First-principles data

gaseous CoHF2⁻ (quartet, anion of: difluorohydridocobalt) was studied in ωB97X-D3(BJ), where its harmonic vibrational wavenumber (mode 1 of 6, in increasing order) equals 130 1/cm, its harmonic vibrational wavenumber (mode 2 of 6, in increasing order) equals 200 1/cm, its harmonic vibrational wavenumber (mode 3 of 6, in increasing order) equals 470 1/cm, its harmonic vibrational wavenumber (mode 4 of 6, in increasing order) equals 485 1/cm, its harmonic vibrational wavenumber (mode 5 of 6, in increasing order) equals 530 1/cm and its harmonic vibrational wavenumber (mode 6 of 6, in increasing order) equals 1550 1/cm. Tetrakis(dimethylamido)hafnium adsorbed on a full inhibitor layer of butanoic acid (bound by nPrCOOH + NH2* → C4H7O2* + NH3; 4.3 per nm²) on amorphous Si3N4 with 4.3 NH2 and 4.3 NH per nm² (1.16 nm² cell) was studied in HSE06-D3(BJ)//r²SCAN+rVV10 (remark: not checked against measurements; one patch of a glass that a learned potential made; the slab has a lower form), where its molecular adsorption energy (negative if bound) equals -0.78 eV. CH2C adsorbed on Rh(111) precovered with 6.0 CO per nm² (1.01 nm² cell) was studied in optB88-vdW//rev-vdW-DF2 (remark: the same calculation in rev-vdW-DF2 missed its lab check on clean surfaces), where its ΔE_f [CH4(g)/H2(g) reference] equals 1.61 eV and its E_ads − E_ads(clean surface), positive if weaker equals -0.03 eV. Within ωB97X-D3(BJ), the gas-phase formation of SiHCl2SiCl3 and SiHCl3 from SiH2Cl2 and Si2Cl6 by silylation is found to have a R_Si–H (reacting bond in reactant 1) of 1.47 Å, a MBO(Si–H) for the reacting bond in the first reactant of 0.94, a Hirshfeld atomic charge on silicon in reactant 1 of 0.35 e, a silicon-silicon internuclear separation in the reacting bond of the second reactant of 2.31 Å, a second-reactant Si–Si Mayer bond order for the bond that reacts of 0.90 and a reaction-site Si charge in the second reactant from Hirshfeld population analysis of 0.24 e. An Al antisite on the N site in wurtzite AlN (charge -1, spin 1/2, about Cs symmetry, nucleus: N with 4 Al at 1.84 to 1.90 Å, 3.21 Å from the atom with the most spin, mean of 2 alike) was studied in r²SCAN on HSE06 geometries, where its quadrupolar coupling constant C_Q for nitrogen-14 equals -0.83 MHz and its spin density integrated over the atom's Voronoi cell equals 0.014 electrons. A C atom occupying a Si lattice site neighboring a Ge atom occupying a Si lattice site in alpha-quartz SiO2 (P3221) (charge 0, atom: Ge with 4 O at 1.74 to 1.77 Å, part of the defect) was studied in r²SCAN ΔSCF (remark: such values missed their lab check), where its Ge 2p core-level binding energy shift relative to substitutional Ge on the Si site in charge state 0 equals 0.15 eV, its initial-state contribution to the Ge 2p core-level shift relative to substitutional Ge on the Si site in charge state 0 equals 0.21 eV and its final-state contribution to the Ge 2p core-level shift relative to Ge on the Si site in charge state 0 equals -0.06 eV. A Ga atom (bonded to 5 O; 1.92 Å from the defect) at an O vacancy (charge +2; the missing O was bonded to 3 Ga; nearest metals Ga at 1.9 Å, Ga at 2.1 Å, Ga at 2.3 Å, Ga at 3.0 Å and Ga at 3.1 Å) in Ga2O3 in the amorphous phase was studied in LAK on r²SCAN geometries (remark: such values missed their lab check; a learned potential made the glass; includes a lasting rearrangement of the glass), where its C_Q (e²qQ/h) of ⁷¹Ga equals 17.8 MHz. the reaction (CH3)2NNH2(g) → N2(g) + 2 CH4(g) was studied in r²SCAN+rVV10//rev-vdW-DF2 (remark: not checked against measurements), where its E_elec(products) − E_elec(reactants) equals -1.76 eV, its reaction free energy at 200 °C with each gas at 1 bar equals -3.32 eV, its reaction free energy at 300 °C with each gas at 1 bar equals -3.59 eV and its reaction free energy at 400 °C with each gas at 1 bar equals -3.87 eV. the CN overlayer on ZrSi2(021) (Si termination, c < a < b) (0.92 nm² of surface per periodic cell) was studied in rev-vdW-DF2 (remark: not checked against measurements; the surface itself rearranges; may be far too high, as forms that rebuild the surface were set aside), where its coverage-dependent average formation energy per adsorbate, θ = 15.3 nm⁻², relative to CH4, NH3 and H2 in the gas phase equals 2.37 eV. Within transition-state theory on RPBE with r²SCAN+rVV10's prefactor, a single Pt adatom at a close-packed step on vicinal Cu(100) (remark: the same calculation in r2SCAN+rVV10 missed its lab check on barriers) is found to have a single-path rate of adatom descent at the step via the hopping mechanism at 25 °C of 1.2e-10 s⁻¹, a single-path rate of adatom descent at the step via the hopping mechanism at 100 °C of 3.7e-06 s⁻¹, a single-path rate of adatom descent at the step via the hopping mechanism at 250 °C of 0.48 s⁻¹ and a single-path rate of adatom descent at the step via the hopping mechanism at 400 °C of 330 s⁻¹. The N interstitial in 4H-SiC (most stable geometry for each charge state) was studied in HSE06 hybrid DFT (remark: not checked against measurements), where its transition level ε(0/−1) measured from the VBM equals 2.00 eV, its d(E_T − E_V)/dp, 0/-1 level equals -4 meV/GPa and its linear pressure coefficient of E_CBM − ε(0/-1) equals 7 meV/GPa. Within r2SCAN meta-GGA, interstitial H in a non-crystalline In-Ga-Zn mixed oxide (In:Ga:Zn = 2:1:2 by moles of metal) (in charge state -1, bonded as H–O(Zn)(In)2 with O–Zn 1.98 Å and O–In 2.31, 2.49 Å, next O 2.03 Å from H) (remark: a learned potential made the glass; this method's wavenumbers just missed their lab check) is found to have a harmonic O-H stretching frequency of 3521 1/cm, a d(O–H) of 0.978 Å and a net atomic charge of H from Bader analysis of 0.57 e. a single H adatom on the Al(111) surface was studied in RPBE (remark: the same calculation in r2SCAN+rVV10 missed its lab check on barriers), where its activation energy for adatom hopping along the easiest direction equals 0.143 eV. Within PBE0-D3(BJ)//ωB97X-D3(BJ), gaseous Me2O (name: dimethyl ether) is found to have a VIE of 9.89 eV and an adiabatic ionization energy of 9.59 eV. non-defect Zn-O bond near the interface of a-In3GaZn2O8 covered by a-HfO2 (0.9 Å into the amorphous HfO2 from interface 1, total charge 0, reaction: Zn-O + H2 → Zn-H + H-O) was studied in HSE06 + transition-state theory with a kT/h prefactor (remark: one path at one site in one model; the bonds that change differ from those named; not checked against measurements), where its common logarithm of the forward rate coefficient in s⁻¹, with zero-point correction, at 125 °C equals 0.6, its common logarithm of the forward rate coefficient in s⁻¹, with zero-point correction, at 400 °C equals 5.8, its log10 of the backward rate constant in s⁻¹, including ZPE correction, at 125 °C equals 2.4 and its log10 of the backward rate constant in s⁻¹, including ZPE correction, at 400 °C equals 6.9. Within ωB97M-V//ωB97X-D3(BJ), the product complex for the gas-phase ligand-exchange reaction ZrCl4 + Si2H6 → ZrHCl3 + SiH3SiH2Cl (spin multiplicity 1) (remark: not checked against measurements) is found to have a ΔH_298 with respect to the isolated reactants of 81.9 kJ/mol.